Simulation summary

Crystal, Symmetry, Functional, Result
V4ZnC2As, P-6m2, LDA, DOS within ~0.2 eV of EF 0.529 states/eV per atom
Zn3PrBi2, P-3m1, SOGGA, DOS within ~0.2 eV of EF 1.583 states/eV per atom; spin polarization near the Fermi level 78.86 %; largest local magnetic moment (spin contribution) 2.102 μB